GFN1-xTB (tight binding) predicts that monoclinic Pb<sub>5</sub>Se<sub>3</sub>Te<sub>2</sub> in C2/m has an average volume per atom of 28 Å3/atom. PET-OMAD-S (machine-learned potential) gives trigonal titanium tungsten carbide (TiWC) in P3m1 a C<sub>44</sub> of 81.08 GPa, a ν (Hill average) of 0.306, a longitudinal wave velocity of the polycrystalline aggregate of 5.782 km s⁻¹, a polycrystalline transverse sound velocity of 3.059 km s⁻¹ and a θ<sub>D</sub> from elastic constants of 441.2 K. DFT (LDA) gives rhombohedral cadmium chloride in R-3m (+1.5% uniaxial strain along [1-100], other dimensions held) a ΔE vs. the undeformed cell of 1.049 meV/atom and a uniaxial stress σ (positive in tension) of 0.961 GPa. DFT-PBE gives orthorhombic sodium iron trifluoride in Cmcm (spins alternating (110) planes) a net magnetization of 0.0 μB per atom.